Calculated properties

Ag3Cu2Al2 (R3m), (11-20) surface, 7.0 Å film
functional: DFT-LDA
theoretical band gap: 0.00 eV

Ta$_{3}$Ru$_{2}$Al (P4/mmm)
functional: vdW-DF-C09
theoretical band gap: 0.00 eV